Within DFT (r2SCAN), YFeNiSi2 (space group I-4m2) is found to have a field gradient Vzz (Y) of -2.92 ×10²¹ V/m², a field gradient's asymmetry (Y) of 0.06, a field gradient Vzz (Fe) of 1.56 ×10²¹ V/m², a field gradient's asymmetry (Fe) of 0.44, a field gradient Vzz (Ni) of -0.30 ×10²¹ V/m² and a field gradient's asymmetry (Ni) of 0.65.